First-principles data

NiSi, (001) surface slab, about 11 Å thick, with Pt for the outermost Ni by LDA => electron work function 4.83 eV
NbPt, (100) surface slab, about 9 Å thick, with V for the outermost Nb by r2SCAN (remark: doubtful) => electron work function 4.45 eV
TaSn (P213), (001) surface, 5.4 Å film by rMS-RPBEl => electron work function 3.86 eV
CsRh2As2 (I4/mmm), (101) surface, 7.7 Å film by LDA => electron work function 4.09 eV